Computed values

formula; case; method; remark; dissolution energy of wurtzite ZnO in the host, releasing monoclinic ZrO₂ [eV per Zn]
free-standing ZrO₂ slab (parent phase: tetragonal P42/nmc, orientation: (101), cation layers: 6); indices based on a 3.6 × 3.6 × 5.2 Å unit cell, no adsorbates, 1 Zn_Zr + 1 V_O per 45 Å² cell, dopants at the slab center; one-shot HSE06 on r2SCAN+rVV10 orbitals and geometries; "not checked against measurements; the doped film is only metastable; includes a rearrangement of a face"; 1.544